Simulation summary

Tl<sub>2</sub>PbTcBr<sub>8</sub> (P2/m, No. 10)
functional: r2SCAN+rVV10
electron effective mass: 7.20 m_e

Ba<sub>4</sub>Pd<sub>2</sub>O (I4/mmm, No. 139)
functional: r2SCAN
formation energy: -1.07 eV/atom